DFT results

| Compound | Symmetry | System | Method | D(E) averaged from about 0.4 eV below to about 0.4 eV above E<sub>F</sub> [states/eV per atom] |
|---|---|---|---|---|
| D022 NbAl<sub>3</sub> | - | - | r2SCAN+SOC | 0.157 |
| YRhAu<sub>2</sub> | P4/mmm | V<sub>Au</sub><sup>0</sup>, supercell size: 32 atoms | hybrid DFT (HSE06) | 0.125 |